First-principles data

| crystal | symmetry | system | method | density of states within about 0.4 eV of the Fermi level [states/eV per atom] |
|---|---|---|---|---|
| Mo3CP2 | R32 | C-site S (S_C), on 1 of 4 sublattice sites | GGA-PBEsol | 0.441 |